Compound & Space group & Theory & Remark & E$_f$ [eV/atom] \\
\hline
Y$_2$Fe$_3$Si & P6$_3$/mmc, no. 194 & PET-OMat-S (machine-learned potential) & - & -0.29 \\
Li$_2$RaSnSe$_4$ & I$\bar{4}$2m, no. 121 & HSE06 hybrid DFT & - & -1.29 \\
Sr$_2$AgCuO$_4$ & P4/mmm, no. 123 & DFT (PBEsol) & - & -1.71 \\
YLaSiO₅ & Pc, no. 7 & optB86b-vdW & doubtful: it includes the strain energy of another functional's geometry & -3.56 \\